Crystal; Space group; Case; Functional; Remark; ¹⁴N nuclear quadrupole coupling constant [MHz]; Integrated spin magnetization in the atom's Voronoi volume [electrons]
β-Si3N4; P63/m; Ge on Si's site next to a vacancy of N, charge -2, spin 1/2, on the N site with 3 Si at a mean 1.74 Å, about Cs symmetry, nucleus: N with 3 Si at 1.71 to 1.78 Å, 3.78 Å from the atom with the most spin, mean of 2 alike; r²SCAN on HSE06 geometries; -; -2.18; 0.037
wurtzite GaN; -; vacancy–H complex (V(N)–H(i)), charge +1, spin 1/2, about Cs symmetry, nucleus: N with 4 Ga at 1.92 to 1.95 Å, 1.92 Å from the atom with the most spin, mean of 4 alike; r²SCAN on HSE06 geometries; this charge is never the stable one; 0.35; 0.057
wurtzite AlN; P6_3mc; C interstitial (C(i)), charge 0, spin 1, about Cs symmetry, nucleus: N with 4 Al at 1.86 to 1.90 Å, 2.98 Å from the atom with the most spin, mean of 2 alike; r²SCAN on HSE06 geometries; the ground state is unsure; -0.45; 0.030